{"formula": "Hf3ZrS7Se", "sg": "Pm", "case": "Nb substituting for Hf (site 2 of 3), 1 in 6", "xc": "r²SCAN+D3(BJ)", "remark": "doubtful", "substitutional energy [eV]": 2.36}
{"formula": "GaAlPAs", "sg": "P3m1", "case": "Te substituting for P, 1 in 9", "xc": "PBEsol+D3", "remark": "doubtful: it includes the strain energy of another functional's geometry", "substitutional energy [eV]": 1.12}
{"formula": "CGe₁₀Si₅", "sg": "Pm", "case": "aluminum-on-germanium substitution (site 3 of 10), 1 in every 20 substituted", "xc": "r²SCAN", "substitutional energy [eV]": -0.12}
{"formula": "NbW₄Zr", "sg": "F-43m", "case": "hafnium-on-tungsten substitution, 1 in every 16 substituted", "xc": "SCAN", "remark": "doubtful: it includes the strain energy of another functional's geometry", "substitutional energy [eV]": 0.19}
{"formula": "Co2FeSi", "sg": "Fm-3m", "case": "Zn substituting for Si, 1 in 8", "xc": "PET-OMat-S (machine-learned potential)", "substitutional energy [eV]": 0.74}
{"formula": "ScIn2AlN4", "sg": "P2/m", "case": "As substituting for N (next to 2 Al, 3 In and 1 Sc), 1 in 16", "xc": "GGA-PBEsol", "substitutional energy [eV]": 3.14}
{"formula": "kesterite copper zinc tin sulfide", "case": "calcium-on-zinc substitution, 1 in every 4 substituted", "xc": "HSE", "remark": "doubtful: it includes the strain energy of another functional's geometry", "substitutional energy [eV]": -1.72}
{"formula": "Ge₂PS₃Sc₆", "sg": "P-1", "case": "selenium-on-sulfur substitution (site 1 of 2), 1 in every 9 substituted", "xc": "r²SCAN+rVV10", "substitutional energy [eV]": 0.61}
{"formula": "Zr3O", "sg": "P6322", "case": "Br substituting for O, 1 in 6", "xc": "AM05", "remark": "doubtful: it includes the strain energy of another functional's geometry", "substitutional energy [eV]": 5.84}
{"formula": "TiCu2Sb", "sg": "P4/mmm", "case": "Ge substituting for Sb, 1 in 8", "xc": "r²SCAN+D3(BJ)", "substitutional energy [eV]": -0.29}
{"formula": "CaSeO3", "sg": "P21/c", "case": "H substituting for O (site 2 of 3), 1 in 24", "xc": "SOGGA", "remark": "doubtful: it includes the strain energy of another functional's geometry", "substitutional energy [eV]": 4.33}
{"formula": "FeRh₄", "sg": "I4/mmm", "case": "osmium-on-iron substitution, 1 in every 5 substituted", "xc": "r²SCAN", "remark": "not the ground state", "substitutional energy [eV]": 0.31}
{"formula": "HgRb₂SnTe₄", "sg": "I-42m", "case": "cesium-on-rubidium substitution, 1 in every 8 substituted", "xc": "SevenNet-l3i5+D3(BJ) (machine-learned potential)", "substitutional energy [eV]": 0.04}
{"formula": "CIn₂Y₆", "sg": "Fm-3m", "case": "phosphorus-on-carbon substitution, 1 in every 4 substituted", "xc": "SevenNet-l3i5 (machine-learned potential)", "substitutional energy [eV]": -0.77}
{"formula": "zinc-blende magnesium selenide", "sg": "F-43m", "case": "molybdenum-on-magnesium substitution, 1 in every 27 substituted", "xc": "r²SCAN", "substitutional energy [eV]": 4.74}
{"formula": "LiO₈", "sg": "P-1", "case": "potassium-on-lithium substitution, 1 in every 4 substituted", "xc": "PET-OMat-S (machine-learned potential)", "remark": "doubtful: it includes the strain energy of another functional's geometry", "substitutional energy [eV]": -0.51}
{"formula": "Mo₃S₄Se₄Ti", "sg": "P3m1", "case": "chlorine-on-sulfur substitution (site 1 of 4), 1 in every 16 substituted", "xc": "DFT-LDA", "remark": "doubtful: it includes the strain energy of another functional's geometry", "substitutional energy [eV]": 1.03}
{"formula": "AgAs₃Ca₂Cu₄", "sg": "C222", "case": "tellurium-on-arsenic substitution (4-fold site), 1 in every 9 substituted", "xc": "PET-OMat-S (machine-learned potential)", "substitutional energy [eV]": 0.00}
{"formula": "AlPt₂", "sg": "Fm-3m", "case": "copper-on-platinum substitution, 1 in every 16 substituted", "xc": "HSE", "substitutional energy [eV]": 1.24}
{"formula": "orthorhombic lanthanum gallate", "sg": "Pnma", "case": "aluminum-on-gallium substitution, 1 in every 8 substituted", "xc": "r²SCAN+rVV10", "substitutional energy [eV]": -3.15}
{"formula": "CuFHO", "sg": "P2₁/c", "case": "silver-on-copper substitution, 1 in every 8 substituted", "xc": "GGA-PBEsol", "substitutional energy [eV]": 1.21}
{"formula": "AlGa₇N₅P₃", "sg": "P3m1", "case": "oxygen-on-nitrogen substitution (site 5 of 5), 1 in every 15 substituted", "xc": "SevenNet-l3i5 (machine-learned potential)", "substitutional energy [eV]": -1.71}
{"formula": "Sb₂Se₄V", "sg": "P-1", "case": "tungsten-on-vanadium substitution (site 1 of 2), 1 in every 4 substituted", "xc": "MACE-MPA-0 (machine-learned potential)", "remark": "doubtful: it includes the strain energy of another functional's geometry", "substitutional energy [eV]": 2.38}
{"formula": "Ga4Al4Te3Se5", "sg": "P3m1", "case": "Sb substituting for Te (site 1 of 3), 1 in 9", "xc": "r²SCAN+D3(BJ)", "substitutional energy [eV]": 1.45}
{"formula": "WInO4", "sg": "P21/c", "case": "F substituting for O (2-fold site), 1 in 16", "xc": "GGA-PBEsol", "substitutional energy [eV]": 0.60}
{"formula": "TaNbAsP", "sg": "P1", "case": "Ti substituting for Nb (next to 2 As and 4 P), 1 in 12", "xc": "HSE", "remark": "doubtful: it includes the strain energy of another functional's geometry", "substitutional energy [eV]": -0.18}
{"formula": "Cd₅HgTe₆", "sg": "P1", "case": "bismuth-on-cadmium substitution (site 4 of 5), 1 in every 10 substituted", "xc": "MACE-MPA-0 (machine-learned potential)", "substitutional energy [eV]": 1.55}
{"formula": "AlCo₂Ta", "sg": "Fm-3m", "case": "iron-on-aluminum substitution, 1 in every 8 substituted", "xc": "GGA-PBEsol", "substitutional energy [eV]": 1.84}
{"formula": "AgGa₃Sr₂", "sg": "Fmmm", "case": "aluminum-on-gallium substitution (site 1 of 2), 1 in every 18 substituted", "xc": "SevenNet-l3i5 (machine-learned potential)", "remark": "doubtful: it relaxed to a cell whose proportions differ from the given one's by over 8%", "substitutional energy [eV]": 0.38}
{"formula": "Ge₅Sn", "sg": "P6₃mc", "case": "arsenic-on-germanium substitution (site 4 of 5), 1 in every 40 substituted", "xc": "r²SCAN", "remark": "doubtful", "substitutional energy [eV]": 0.37}
{"formula": "C14 Os₂Yb", "case": "yttrium-on-ytterbium substitution, 1 in every 12 substituted", "xc": "HSE", "substitutional energy [eV]": -1.37}
{"formula": "GdCuGe", "sg": "P63/mmc", "case": "Si substituting for Ge, 1 in 8", "xc": "r²SCAN", "remark": "doubtful: it includes the strain energy of another functional's geometry", "substitutional energy [eV]": 0.12}